DFT results

crystal & symmetry & functional & cell volume per atom [Å3/atom] \\
\hline
TiMg & No. 129 & PBEsol & 19 \\